First-principles data

Q: What does HSEsol give for MgCdSi2As4 [I-4]?
A: The calculated bandgap is 1.78 eV.

Task: estimate the HSE06 hybrid DFT result for Hf2TiO6 [Pbcn].
Answer: calculated bandgap 5.14 eV

Q: What does HSE06 hybrid DFT give for AuGeSiP₃ [#8] (remark: without spin-orbit coupling)?
A: The calculated bandgap is 0.00 eV.

Q: What does DD-r2SCANH with spin-orbit coupling give for Zn2SiO4 [I-42d]?
A: The calculated bandgap is 6.41 eV.
When Zn2SiO4 (willemite, R-3) is measured, the band gap is 5.4 eV.